First-principles data

Within SevenNet-0 (machine-learned potential), Cu2SiTe3 in Cmc2_1 (remark: without LO-TO splitting) is found to have a highest Γ-point phonon frequency of 320 cm^-1.

Within MACE-MPA-0 (machine-learned potential), SnPbGe2 in Pmc2_1 is found to have a lowest optical-branch frequency at the BZ center (negative for an imaginary mode) of 29.67 cm^-1.